Calculated properties

Formula; Method; Result
decomposition of surface-bound MoOCl to surface-bound MoCl and oxygen adatom on Mo(111); rev-vdW-DF2; "Mo-O distance in the transition state (breaking bond) 2.95 Å; magnitude of the transition state's imaginary frequency (rigid slab) 102 cm-1; net Bader charge on the adsorbate in the transition state -1.41 e; zero-point correction to the forward barrier -0.03 eV"
the reaction MoO(OH)Cl2* + H* → MoOCl2* + H2O* on Mo/N-terminated β-Mo2N(001); rev-vdW-DF2; "Mo-O distance in the transition state (breaking bond) 3.43 Å; O-H distance in the transition state (forming bond) 1.34 Å; magnitude of the transition state's imaginary frequency (rigid slab) 1286 cm-1; net Bader charge on the adsorbate in the transition state -1.51 e; zero-point correction to the forward barrier -0.09 eV"